Computed values

| Formula | System | Functional | Result |
|---|---|---|---|
| InP | iron replacing indium (FeIn) | DD-RSH-CAM | distance from the Fe atom to its nearest neighbour, P (charge 0) 2.41 Å; displacement of the Fe atom from the lattice site (charge 0) 0.03 Å; distance from the Fe atom to its nearest neighbour, P (charge -1) 2.46 Å; displacement of the Fe atom from the lattice site (charge -1) 0.04 Å |
| GaP | interstitial iron (Fe_i) | DFT (r2SCAN) | distance from the Fe atom to its nearest neighbour, P (charge +2) 2.36 Å; distance from the Fe atom to its nearest neighbour, P (charge +1) 2.33 Å; distance from the Fe atom to its nearest neighbour, Ga (charge 0) 2.41 Å |
| B3 AlP | interstitial iron (Fe_i) | DFT (r2SCAN) | distance from the Fe atom to its nearest neighbour, P (charge +2) 2.36 Å; distance from the Fe atom to its nearest neighbour, P (charge +1) 2.33 Å |